LaY11 (P6/mmm) was studied in r2SCAN, where its average Bader charge of La equals -0.02 e and its average Bader charge of Y equals 0.00 e. Zr2NbPt9 (P4/mmm) was studied in r2SCAN, where its average Bader charge of Zr equals 1.95 e, its average Bader charge of Nb equals 1.66 e and its average Bader charge of Pt equals -0.62 e. MgRh5In4 (P4/mmm) was studied in r2SCAN, where its average Bader charge of Mg equals 1.60 e, its average Bader charge of Rh equals -0.86 e and its average Bader charge of In equals 0.68 e. Within r2SCAN, Hf2MoPd (P4/mmm) is found to have an average Bader charge of Hf of 1.28 e, an average Bader charge of Mo of -1.14 e and an average Bader charge of Pd of -1.41 e. layered perovskite Sr2Nb2O7 (Cmc21) was studied in r2SCAN, where its average Bader charge of Sr equals 1.66 e, its average Bader charge of Nb equals 2.83 e and its average Bader charge of O equals -1.28 e. Within r2SCAN, Ca3Zn3Si (C2/m) is found to have an average Bader charge of Ca of 1.32 e, an average Bader charge of Zn of -0.92 e and an average Bader charge of Si of -1.22 e. Ba5Pd2 (C2/c) was studied in r2SCAN, where its average Bader charge of Ba equals 0.74 e and its average Bader charge of Pd equals -1.86 e. Within r2SCAN, MnFe2Rh (I-4m2) is found to have an average Bader charge of Mn of 0.59 e, an average Bader charge of Fe of 0.20 e and an average Bader charge of Rh of -0.99 e. YCu2P2 (P-3m1) was studied in r2SCAN, where its average Bader charge of Y equals 1.78 e, its average Bader charge of Cu equals 0.27 e and its average Bader charge of P equals -1.16 e. Within r2SCAN, Y2Cu3Zn (Cm) is found to have an average Bader charge of Y of 1.62 e, an average Bader charge of Cu of -0.86 e and an average Bader charge of Zn of -0.66 e. Within r2SCAN+rVV10, KUS3 (Pm-3m) is found to have an average Bader charge of K of 0.87 e, an average Bader charge of U of 2.17 e and an average Bader charge of S of -1.01 e. La3PtSb (Pnma) was studied in r2SCAN+rVV10, where its average Bader charge of La equals 1.29 e, its average Bader charge of Pt equals -2.13 e and its average Bader charge of Sb equals -1.74 e. Within r2SCAN, BiMgPtO6 (P42nm) is found to have an average Bader charge of Bi of 2.57 e, an average Bader charge of Mg of 1.77 e, an average Bader charge of Pt of 1.92 e and an average Bader charge of O of -1.04 e. Within r2SCAN, Sc5Ge2Te2 (Cmce) is found to have an average Bader charge of Sc of 1.44 e, an average Bader charge of Ge of -2.05 e and an average Bader charge of Te of -1.55 e. Within r2SCAN, VMn2Ga5 (I4/mmm) is found to have an average Bader charge of V of 0.84 e, an average Bader charge of Mn of 0.30 e and an average Bader charge of Ga of -0.29 e. SrSn4Se8 (R-3m) was studied in r2SCAN+rVV10, where its average Bader charge of Sr equals 1.53 e, its average Bader charge of Sn equals 1.27 e and its average Bader charge of Se equals -0.82 e. AgV6O15 (P-1) was studied in r2SCAN+U, where its average Bader charge of Ag equals 0.89 e, its average Bader charge of V equals 2.30 e and its average Bader charge of O equals -0.98 e. C6H10ClNO (C2/c) was studied in r2SCAN+rVV10, where its average Bader charge of C equals 0.34 e, its average Bader charge of H equals 0.08 e, its average Bader charge of O equals -1.25 e, its average Bader charge of N equals -1.34 e and its average Bader charge of Cl equals -0.30 e. Mg11Ir4In9 (Cmmm) was studied in r2SCAN, where its average Bader charge of Mg equals 1.54 e, its average Bader charge of Ir equals -2.25 e and its average Bader charge of In equals -0.88 e. ScHf2Ir4Zn (R-3m) was studied in r2SCAN, where its average Bader charge of Sc equals 1.65 e, its average Bader charge of Hf equals 1.83 e, its average Bader charge of Ir equals -1.44 e and its average Bader charge of Zn equals 0.46 e. Within r2SCAN, La2CuIn3 (Pmm2) is found to have an average Bader charge of La of 1.38 e, an average Bader charge of Cu of -0.61 e and an average Bader charge of In of -0.72 e. Within r2SCAN, SrAg2Au (R3m) is found to have an average Bader charge of Sr of 1.44 e, an average Bader charge of Ag of -0.28 e and an average Bader charge of Au of -0.88 e. Within r2SCAN, Ru2Rh3Pt (Cmcm) is found to have an average Bader charge of Ru of 0.17 e, an average Bader charge of Rh of 0.00 e and an average Bader charge of Pt of -0.33 e. Within r2SCAN+U+rVV10, TlCuMn2Cl6 (C2/c) is found to have an average Bader charge of Tl of 0.77 e, an average Bader charge of Cu of 0.68 e, an average Bader charge of Mn of 1.41 e and an average Bader charge of Cl of -0.71 e.